## Q³ α-cristobalite SiO₂(101) surface (4.9 SiOH nm⁻²), band of the antisymmetric C-H stretch of CH2 bonded to C and Mo (one mode per cell) at the reacting site after the step O-MoCl4* + BEt3 → O-MoEtCl3* + BEt2Cl (earlier: MoCl5 binds at O-H and loses Cl as HCl), slab model with a cell area of 1.6 nm²
rev-vdW-DF2 results
remark: the product may have lower forms
mean length of the bonds involved in the stretch: 1.097 angstrom